DFT results

S3 Se2 Sn3 Te1 (No. 146) by r²SCAN+D3(BJ) → electron effective mass m* 0.34 m0
columbium (No. 70) by GAM → DOS near E<sub>F</sub> (about ±0.2 eV) 1.226 states/eV per atom, mean magnitude of the group velocity on the Fermi surface 4.766 10⁵ m/s
In1 O3 Sc1 (No. 74), in the YScO<sub>3</sub> lattice by DFT (r2SCAN) → calculated E<sub>g</sub> (direct) 1.621 eV
Pd5 Ta1 (No. 65), biaxially strained by +0.8% in the (010) plane by DFT (PBEsol) → lowest ω<sub>opt</sub>(Γ) (< 0 if imaginary) 104.9 1/cm